First-principles data

Q: What does HSE06+D3(BJ) give for Mo(Pd) in Pd2HfTe6 in P-3m1 (sublattice concentration 1/8)?
A: The mean density of states in a window of roughly ±0.4 eV centred on EF is 0.332 states/eV per atom.

Task: estimate the GFN1-xTB (tight binding) result for V(Ge)^0 (site 4 of 4) in Ge3C2 in I-4m2 (supercell size: 50 atoms).
Answer: mean density of states in a window of roughly ±0.4 eV centred on EF 0.000 states/eV per atom

Q: What does PET-OMat-S (machine-learned potential) give for AuAg3Ta8 in P1?
A: The heat of formation is 0.2 eV per atom.

Task: estimate the DFT (PBEsol) result for Ni2Zr3Sc2(110) in C2/m (9.3 Å slab).
Answer: work function Φ 3.7 eV

Task: estimate the r2SCAN meta-GGA result for V4MgS8 in F-43m.
Answer: average volume per atom 18 Å³/atom

Q: What does DFT (PBEsol) give for H2MnOCl2 in Pnma?
A: The largest on-site spin moment is 4.206 μ_B.

Q: What does MACE-MPA-0 (machine-learned potential) give for CsSr2SbO5 in Immm?
A: The average volume per atom is 17 Å³/atom.

Q: What does r2SCAN meta-GGA give for the (110) surface of Ti6N5 in C2/m (8.5 Å film)?
A: The surface energy σ is 2.7 J m-2.

Q: What does DFT (PBEsol) give for BiCuCa(10-10) in P6_3mc (4.0 Å slab)?
A: The surface energy σ is 0.8 J m-2.

Task: estimate the r²SCAN+SOC result for V(Sb)^0 in ordered Ga0.25Al0.75Sb in I-42m (32-site supercell, all Δμ = 0 relative to the elemental phases) (remark: doubtful: it includes the strain energy of another functional's geometry).
Answer: defect formation energy 3.5 eV

Q: What does DFT (PBEsol) give for CrP2 in C2/m?
A: The mean density of states in a window of roughly ±0.2 eV centred on EF is 0.226 states/eV per atom.

Q: What does DFT (PBEsol) give for CuNi2Ti(100) in Pmmn (8.3 Å slab)?
A: The surface energy σ is 2.2 J m-2.

Q: What does TM give for MgAl2O4 in Cmcm?
A: The computed largest eigenvalue gap in the neighborhood of the Fermi level is 5.392 eV and the computed energy gap between occupied and unoccupied states is 5.392 eV.

Q: What does r2SCAN meta-GGA give for Co(Ni) (4-fold site) in Ni3RhSr2Sb4 in C222 (sublattice concentration 1/9)?
A: The c lattice constant is 10.24 Å, the ⟨d⟩ from the doped site to its 4 NNs is 2.634 Å and the relative variation of the volume per atom is 0.117 %.

Q: What does DFT (PBEsol) give for GaY2Si2(100) in Immm (4.0 Å slab)?
A: The work function Φ is 3.5 eV.

Q: What does DFT-LDA give for Ir2UGe2(100) in P4/nmm (6.2 Å slab) (remark: not the ground state; doubtful: the result may have an error that comes from the set-up or the analysis)?
A: The largest on-site spin moment is 1.949 μ_B.